When adsorbed CHCCHC on Al/Ru-terminated RuAl(110) is calculated with rev-vdW-DF2, the shortest C–Ru bond length between adsorbate and surface is 1.91 Å, the shortest C–Al bond length between adsorbate and surface is 2.23 Å, the maximum C-C bond length within the adsorbate is 1.43 Å and the longest carbon-hydrogen bond length in the adsorbate is 1.10 Å.
We ran rev-vdW-DF2 on HCO adsorbed on Ru(0001) precovered with 5.9 CH3 per nm² (1.02 nm² cell) (remark: an adsorbed state may be short-lived) and found that its shortest C–Ru bond length between adsorbate and surface is 1.98 Å, its shortest O–Ru bond length between adsorbate and surface is 2.17 Å, its d_C–H of the adsorbed species is 1.12 Å and its d_C–O of the adsorbed species is 1.27 Å.